First-principles data

Q: What does HSE06 give for a neutral P-on-Al antisite (site 2 of 3) in Al₃NP₂ in #115 (simulation box of 48 atoms)?
A: The calculated max. energy gap near E_F is 0.804 eV and the calculated energy gap between occupied and unoccupied states is 0.000 eV.

Task: estimate the PBEsol+DMFT result for a (001)-oriented surface of Ba₂NbO₄ in #139 (6.6 Å thick).
Answer: largest long-lived d-shell local moment in the paramagnetic state 0.266 μB, largest instantaneous d-shell magnetic moment 1.443 μB and quasiparticle mass enhancement 1.196

Q: What does optB88-vdW give for a (100)-cut slab of PdAu₄Ag₃ (thickness ≈ 10 Å, indexed as {110} in the underlying tetragonal cell, Li substituted for the outermost Ag)?
A: The mean density of states in a window of roughly ±0.2 eV centred on E_F is 0.297 states/eV per atom.

Task: estimate the HSE06 result for Y2SiSe in I41/amd.
Answer: mean density of states in a window of roughly ±0.2 eV centred on E_F 0.104 states/eV per atom

Task: estimate the vdW-DF3-opt2 result for Au₂Ag₄InSn₃ in #38.
Answer: mean density of states in a window of roughly ±0.4 eV centred on E_F 0.364 states/eV per atom

Task: estimate the HISS result for a (11-20)-oriented surface of YbZn₂As₂ in #164 (8.3 Å thick).
Answer: ionisation energy 4.43 eV

Q: What does HSE06 give for a (10-11)-oriented surface of Mg₂In₃ in #166 (11.5 Å thick)?
A: The calculated band-gap energy is 0.00 eV.

Task: estimate the MACE-MPA-0 (machine-learned potential) result for ScPd₅Ag₂ in #139.
Answer: ΔE_f -0.45 eV per atom

Task: estimate the PBEsol+DMFT result for RuNi2Pt3 in Amm2.
Answer: largest long-lived d-shell local moment in the paramagnetic state 0.389 μB, largest instantaneous d-shell magnetic moment 1.659 μB and quasiparticle mass enhancement 1.507

Task: estimate the PBEsol result for a (001) film of LaZn2In (about 8 Å thick (on the ordered crystal's own axes), with Cd for the outermost In).
Answer: mean nearest-neighbor separation 2.768 Å, z_max − z_min of the atomic positions 5.193 Å and substituent–host NN distance in the slab 2.798 Å

Q: What does PBEsol+DMFT give for a neutral Sr-site vacancy (site 2 of 2) in Sr₃FeCu₂O₉ in #147 (simulation box of 45 atoms)?
A: The largest long-lived d-shell local moment in the paramagnetic state is 2.850 μB and the largest instantaneous d-shell magnetic moment is 3.138 μB.

Task: estimate the TM result for an In-on-Zn substitution (next to 2 Cu, 4 Ir and 6 Zn) in Ir₂CuZn₅ in #139 (1 out of 20).
Answer: mean density of states in a window of roughly ±0.4 eV centred on E_F 0.370 states/eV per atom

Q: What does MACE-MPA-0 (machine-learned potential) give for YMnAu4 in P4/mmm (remark: without LO-TO splitting)?
A: The maximum zone-center phonon frequency (no LO-TO splitting) is 175 cm^-1.

Task: estimate the r²SCAN result for a neutral Sn-site vacancy (site 2 of 2) in La₈Sn₅Te in #82 (simulation box of 28 atoms).
Answer: mean outward displacement of first-shell atoms from the defect site 0.059 Å and greatest distance moved by any host atom 0.155 Å

Task: estimate the PBEsol result for BaOsFeO₆ in #149 (remark: doubtful).
Answer: bulk modulus K 104 GPa

Q: What does HSE06 give for Hf2ZrTi3N6 in Cm?
A: The mean density of states in a window of roughly ±0.4 eV centred on E_F is 0.295 states/eV per atom.